Calculated properties

CCSD(T)//ωB97X-D3(BJ) run on gaseous FeOF, name: fluorooxoiron (remark: not checked against measurements; a ground state's spin is unsure; spin-contaminated) finished: adiabatic ionization energy = 10.77 eV
r2SCAN-D4//ωB97X-D3(BJ) run on gaseous GaH2(NHMe), name: dihydrido(methylamido)gallium (remark: not checked against measurements) finished: adiabatic ionization energy = 8.25 eV
ωB97M-V//ωB97X-D3(BJ) run on gaseous TiF3(AsH3), name: (arsine)trifluorotitanium (remark: not checked against measurements) finished: adiabatic ionization energy = 7.48 eV
ωB97M-V//ωB97X-D3(BJ) run on gaseous BMe2(NEt2), name: (diethylamino)dimethylborane (remark: not checked against measurements) finished: adiabatic ionization energy = 8.23 eV
ωB97M-V//ωB97X-D3(BJ) run on gaseous Pt(CO)2, name: dicarbonylplatinum (remark: unsure, as CCSD(T) disagrees) finished: adiabatic ionization energy = 8.71 eV
B2GP-PLYP-D3(BJ)//ωB97X-D3(BJ) run on gaseous allyl, name: allyl radical finished: adiabatic ionization energy = 7.97 eV, adiabatic electron affinity = 0.47 eV
ωB97M-V//ωB97X-D3(BJ) run on gaseous ZrF3(thf), name: trifluoro(tetrahydrofuran)zirconium (remark: not checked against measurements) finished: adiabatic ionization energy = 5.49 eV
PBE0-D3(BJ)//ωB97X-D3(BJ) run on gaseous c-C4H2F6, name: 1,1,2,2,3,3-hexafluorocyclobutane (remark: not checked against measurements) finished: adiabatic ionization energy (the cation is rearranged) = 10.53 eV
r2SCAN-D4//ωB97X-D3(BJ) run on gaseous MeOCH2CH2OMe, name: 1,2-dimethoxyethane finished: adiabatic ionization energy = 8.43 eV
B2GP-PLYP-D3(BJ)//ωB97X-D3(BJ) run on gaseous GeH(SiH3), name: hydrido(silyl)germanium (remark: not checked against measurements) finished: adiabatic ionization energy (the cation is rearranged) = 7.94 eV, vertical electron affinity = 1.41 eV, adiabatic electron affinity = 1.53 eV, anion vertical detachment energy = 1.61 eV
r2SCAN-D4//ωB97X-D3(BJ) run on gaseous RuO2I, name: iododioxoruthenium (remark: not checked against measurements; a ground state's spin is unsure) finished: adiabatic ionization energy = 9.55 eV
r2SCAN-D4//ωB97X-D3(BJ) run on gaseous AlH2Br, name: bromodihydridoaluminium finished: adiabatic ionization energy = 10.17 eV
CCSD(T)//ωB97X-D3(BJ) run on gaseous Mo(C4H6)(CO), name: (butadiene)(carbonyl)molybdenum (remark: not checked against measurements; a ground state's spin is unsure) finished: adiabatic ionization energy = 6.73 eV, adiabatic electron affinity = 0.93 eV, anion vertical detachment energy = 0.91 eV
B2GP-PLYP-D3(BJ)//ωB97X-D3(BJ) run on gaseous CH2Cl, name: chloromethyl radical finished: adiabatic ionization energy = 8.72 eV, adiabatic electron affinity = 0.56 eV
B2GP-PLYP-D3(BJ)//ωB97X-D3(BJ) run on gaseous Pt(CO)3, name: tricarbonylplatinum (remark: this method's mean absolute error is over its lab check's limit) finished: adiabatic ionization energy = 8.66 eV
B2GP-PLYP-D3(BJ)//ωB97X-D3(BJ) run on gaseous CFClI, name: chlorofluoroiodomethyl radical finished: adiabatic ionization energy = 7.85 eV
ωB97M-V//ωB97X-D3(BJ) run on gaseous Re, name: rhenium atom (remark: not checked against measurements) finished: adiabatic ionization energy = 7.96 eV
r2SCAN-D4//ωB97X-D3(BJ) run on gaseous BMe2Br, name: bromodimethylborane finished: adiabatic ionization energy = 9.77 eV
r2SCAN-D4//ωB97X-D3(BJ) run on gaseous CoOF, name: fluorooxocobalt (remark: not checked against measurements; a ground state's spin is unsure) finished: adiabatic ionization energy = 11.25 eV
ωB97M-V//ωB97X-D3(BJ) run on gaseous AsCl(SMe), name: chloro(methanethiolato)arsenic (remark: not checked against measurements) finished: adiabatic ionization energy = 7.59 eV
ωB97M-V//ωB97X-D3(BJ) run on gaseous C6H6N (SMILES Nc1cc[c]cc1) (remark: not checked against measurements) finished: adiabatic ionization energy = 7.54 eV
ωB97M-V//ωB97X-D3(BJ) run on gaseous GeH(PMe3), name: hydrido(trimethylphosphine)germanium (remark: not checked against measurements) finished: adiabatic ionization energy = 6.05 eV
B2GP-PLYP-D3(BJ)//ωB97X-D3(BJ) run on gaseous CH2, name: methylene finished: adiabatic ionization energy = 10.25 eV, adiabatic electron affinity = 0.56 eV
ωB97M-V//ωB97X-D3(BJ) run on gaseous SiCl3SiHCl (remark: not checked against measurements) finished: adiabatic ionization energy (the cation is rearranged) = 7.43 eV
ωB97M-V//ωB97X-D3(BJ) run on gaseous AuCl2, name: gold dichloride (remark: not checked against measurements; a ground state's spin is unsure) finished: adiabatic ionization energy = 10.83 eV
B2GP-PLYP-D3(BJ)//ωB97X-D3(BJ) run on gaseous CFBrI, name: bromofluoroiodomethyl radical finished: adiabatic ionization energy = 7.77 eV
CCSD(T)//ωB97X-D3(BJ) run on gaseous MoFCl4, name: tetrachlorofluoromolybdenum (remark: not checked against measurements) finished: adiabatic ionization energy = 9.27 eV, vertical electron affinity = 3.70 eV, adiabatic electron affinity = 4.08 eV, anion vertical detachment energy = 4.26 eV
ωB97M-V//ωB97X-D3(BJ) run on gaseous MoF4(SMe), name: tetrafluoro(methanethiolato)molybdenum (remark: not checked against measurements) finished: adiabatic ionization energy = 9.40 eV
CCSD(T)//ωB97X-D3(BJ) run on gaseous Ta(OH), name: hydroxotantalum (remark: not checked against measurements; spin-contaminated; a ground state's spin is unsure) finished: adiabatic ionization energy = 6.95 eV
r2SCAN-D4//ωB97X-D3(BJ) run on gaseous PtO3, name: platinum trioxide (remark: the double hybrid and the other functionals disagree) finished: adiabatic ionization energy = 10.89 eV
ωB97M-V//ωB97X-D3(BJ) run on gaseous GaEt3, name: triethylgallium (TEGa) (remark: not checked against measurements) finished: adiabatic ionization energy = 7.95 eV
ωB97M-V//ωB97X-D3(BJ) run on gaseous CH3CH2CH2CH2CH2CH2CH2CH2 (remark: not checked against measurements) finished: adiabatic ionization energy (the cation is rearranged) = 6.72 eV